Computed values

Crystal & Symmetry & System & Functional & Remark & Result \\
\hline
Lu$_{2}$SbPO$_{8}$ & P-42m, tetragonal & - & PBEsol & doubtful & hole effective mass (harmonic mean over directions) 2.848 m₀ \\
BaCuGe$_{3}$ & Fmm2, orthorhombic & - & MACE-MPA-0 (machine-learned potential) & - & bulk elastic modulus 56 GPa \\
YSiTe$_{3}$ & - & neutral Si antisite on the Te site in a sheet, 40-atom cell & r2SCAN & - & E$_{vac}$ − E$_{VBM}$ 5.82 eV \\
Ti$_{2}$NiPtAl$_{10}$ & I4/mmm, tetragonal & - & PBEsol+DMFT & - & calculated band-gap energy 0.00 eV \\
Ta$_{4}$Pt$_{4}$AlIn$_{3}$ & P-43m, cubic & - & HSE06 & - & G$_{Hill}$ 81.63 GPa; modulus of elasticity (Hill average) 213.0 GPa; formation energy referenced to the F-43m phases of TaPtAl and TaPtIn 2.371 meV/atom; Poisson's ratio (Voigt–Reuss–Hill average) 0.305; aggregate compressional wave velocity V$_{P}$ 4.676 km/s; polycrystalline shear wave velocity 2.478 km/s \\
ZrNb$_{5}$Ir$_{2}$ & P-4m2, tetragonal & - & LDA & - & density of states within about 0.4 eV of the Fermi energy 0.737 states/eV per atom \\
Cr$_{5}$NiS$_{8}$ & P-1, triclinic & - & PBEsol+DMFT & not the ground state & maximum long-time d-shell magnetic moment in the paramagnetic phase 2.825 Bohr magnetons; max. d-shell μ$_{inst}$ 3.126 Bohr magnetons \\
TiHg & - & film with its surfaces parallel to the (101) planes, about 14 Å thick, with Pd for the outermost Hg & r2SCAN & doubtful & work function φ 4.03 eV \\
Cs$_{2}$Na$_{3}$LiAs$_{2}$ & Pm, monoclinic & Pb-on-Na substitution (next to 3 As, 1 Li and 2 Na), 1 in 12 & r2SCAN & - & unit cell dimension a 6.899 Å; b lattice parameter 5.025 Å; c 7.566 Å; mean dopant-site bond length (CN = 6) 3.064 Å; volume change per atom 1.496 % \\
Zr$_{2}$RuGe$_{2}$ & P4/mbm, tetragonal & neutral Zr antisite on the Ru site, 30-atom cell, from the pure elements & PBEsol & - & E$_{form}$ 1.53 eV \\
Y$_{4}$As$_{3}$Te & P6$_{3}$/mmc, hexagonal & Cl-on-Te substitution, 1 in 6 & r²SCAN+SOC & - & density of states within about 0.4 eV of the Fermi energy 0.283 states/eV per atom \\
Bi$_{2}$Sb$_{2}$S$_{3}$Te$_{3}$ & Pm, monoclinic & - & PET-OMAD-S+D3(BJ) (machine-learned potential) & - & heat of formation -0.27 eV atom⁻¹ \\
ScPd$_{9}$Ag$_{2}$ & P4/mmm, tetragonal & - & HSEsol & - & density of states within about 0.4 eV of the Fermi energy 0.615 states/eV per atom \\
YScIn$_{2}$N$_{4}$(110) slab & P4mm, tetragonal & 7.0 Å film & PBEsol & - & CBM depth below vacuum 3.28 eV \\
Si7C5Ge2 & Imm2 & P substituting for Ge, 1 in 4 & PET-MAD-S 1.6 (machine-learned potential) & - & substitutional energy -1.26 eV \\
FeZrBr$_{6}$ & C2/m, monoclinic & - & rVV10 & - & max. atomic spin moment m$_{s}$ 3.463 Bohr magnetons \\
Ir$_{4}$Rh$_{3}$ & I4/mmm, tetragonal & - & LDA & - & density of states within about 0.2 eV of the Fermi energy 1.018 states/eV per atom \\
CoPt$_{2}$Ni(11-20) slab & R-3m, rhombohedral & 4.0 Å film & vdW-DF-cx & doubtful: it includes the strain energy of another functional's geometry & γ$_{surf}$ 2.76 J/m^2 \\
K$_{3}$RbCd$_{2}$Cl$_{4}$Br$_{4}$ & Amm2, orthorhombic & - & PBEsol & - & heat of formation -1.57 eV atom⁻¹ \\
W$_{3}$MoS$_{4}$Se$_{2}$Te$_{2}$ & P3m1, trigonal & P-on-S substitution (site 4 of 4), 1 in 16 & HSE06+D3(BJ) & doubtful & cell spin magnetic moment 0.500 Bohr magnetons; max. atomic spin moment m$_{s}$ 0.069 Bohr magnetons \\
CaRuCuSi$_{2}$(100) slab & I-4m2, tetragonal & 8.0 Å film & N12 & - & work function φ 3.61 eV \\
TiMnS$_{4}$ & P2/m, monoclinic & free-standing 2D crystal, 2 layers & r²SCAN+rVV10 & - & E$_{vac}$ − E$_{VBM}$ 5.91 eV \\
Pb$_{7}$SSe$_{5}$Te & Cm, monoclinic & neutral Se vacancy (site 1 of 5), 42-atom cell, from the pure elements & BEEF-vdW & doubtful: it includes the strain energy of another functional's geometry & E$_{form}$ 2.15 eV \\
Hf$_{3}$Si & Pm-3n, cubic & - & r2SCAN & - & unit cell dimension a 5.372 Å \\